Computed values

MgInAlO4 in R3m by PBEsol => hole eff. mass (directional harmonic avg.) 2.551 mₑ, G_H 67.19 GPa, Young's modulus E in the Hill approximation 177.8 GPa, C11 255.2 GPa, C12 132.7 GPa
monoclinic CuAl7 in #10, neutral Cu-on-Al antisite (site 5 of 5), 32-atom cell, Cu-rich growth conditions by r2SCAN => ΔE_f -0.25 eV
monoclinic Cd2ZnSe2Te in #8 by PBEsol => calculated largest eigenvalue gap in the neighborhood of the Fermi level 0.552 eV, calculated electronic gap between occupied and empty levels 0.552 eV
tetragonal Cd3STe2 in #119, (100) surface, 4.5 Å thick film by LDA (remark: doubtful: it includes the strain energy of another functional's geometry) => surface energy σ 0.39 J/m^2
cubic MnTe2 in #205, (001) surface, 6.7 Å thick film by PET-OMat-S (machine-learned potential) => surface energy σ 0.34 J/m^2
orthorhombic MoCo2B4 in #71, (001) surface, 6.2 Å thick film by r2SCAN => surface energy σ 2.62 J/m^2
Ir3Rh in I4/mmm, (100) surface, 7.6 Å film by PBE (remark: doubtful: it includes the strain energy of another functional's geometry) => surface energy σ 2.81 J/m^2
C14 Mg2Y, neutral Y vacancy, periodic cell with 36 atoms by optB88-vdW => DOS near E_F (about ±0.4 eV) 1.084 states/eV per atom
orthorhombic Nb2VSi6 in #21 by PBEsol (remark: without LO-TO splitting) => ω_max(Γ) 424 1/cm
Sb2Se2Te, neutral Sb vacancy (next to 3 Se and 3 Te) in a sheet, supercell of 35 atoms at an in-plane biaxial strain of +1.5%, chemical potentials of the pure elements by PBE => ΔE_f 2.10 eV
B2 NiMn in #221 by PBEsol => net magnetic moment μ 2.14 μB per atom
monoclinic ordered Ge0.5Si2.5N4 in #6, O atom occupying a N lattice site (site 1 of 8), sublattice concentration 1/24 by PBE (remark: doubtful: it includes the strain energy of another functional's geometry) => substitution energy 0.90 eV